First-principles data

HSE06 hybrid DFT run on NbRuGe (space group P6̄m2) (remark: doubtful: it includes the strain energy of another functional's geometry) finished: formation energy from the elements = -0.5 eV atom⁻¹
MACE-MPA-0+D3(BJ) (machine-learned potential) run on WMoSSe3 (space group P21/m) finished: formation energy from the elements = -0.7 eV atom⁻¹